First-principles data

[the study of adsorption in HSE06 (starting from r²SCAN's structures)] HfGe2N4 (P-3m1), (0001) surface, slab: large (remark: at this coverage): adsorption energy of H by HSE06 = 0.58 eV
[the study of adsorption in HSE06 (starting from r²SCAN's structures)] W₄ReSi₁₀ (#87), (310) surface plane: adsorption energy of H by HSE06 = -0.64 eV, adsorption energy of Cl by HSE06 = -1.18 eV, adsorption energy of H less that of Cl by HSE06 = 0.55 eV